Computed values

According to r2SCAN+SOC, Cu₂La₂O₅ (space group Pbam, no. 55) (-1.6% biaxial strain in the (100) plane) has a N(E) within ~0.4 eV of E_F of 0.241 states/eV per atom.

According to DFT (PBEsol), CoNi5 (space group P-62m) (-1% biaxial strain in the (0001) plane) has a length of lattice vector a of 4.201 angstrom, a c of 4.026 angstrom, a density of 9.508 g cm⁻³, a mean NN distance of 2.423 angstrom, a shortest Ni nearest-neighbour distance of 2.420 angstrom and a distance from nickel to the furthest atom in its first coordination sphere of 2.453 angstrom.

At the DFT (r2SCAN) level, AuNiZrSi₂ (space group I4̄m2, no. 119) (on the lattice of ZrNiCuSi2) shows an incompressibility of 256 GPa.

At the DFT (r2SCAN) level, Pb4S3 (space group R-3m) shows a N(E) within ~0.2 eV of E_F of 0.323 states/eV per atom, a G_Hill of 14.69 GPa, a VRH Young's modulus of 39.78 GPa, a C11 of 63.19 GPa, a C12 of 27.40 GPa and a C13 of 41.59 GPa.

At the DFT (LDA) level, Cd₄Fe₅Mn (space group P4/mmm, no. 123) (on the lattice of MnFe5Ga4) shows a calculated bandgap of 0.00 eV.

At the PBEsol+DMFT level, SrCo3 (space group R-3m) (on the lattice of SrCu3) shows a highest long-lived on-site d-electron moment in the paramagnetic (PM) phase of 1.068 Bohr magnetons, a largest instantaneous d-shell moment m_inst of 1.668 Bohr magnetons and a QP mass enhancement of 3.263.

According to DFT (PBEsol), TlAlGa₆La₈ (space group Fmm2, no. 42) has a V/N of 27.4 Å³ per atom.

According to LDA+U, CrNbO3 (space group R-3c) has a magnetic moment per atom of 0.94 μ_B/atom.